Computed values

PBE gives Ba2LaTaO6 [R-3] (uniaxial strain ∥ [0001]: -2.25%) a V/N of 16.4 Å3/atom.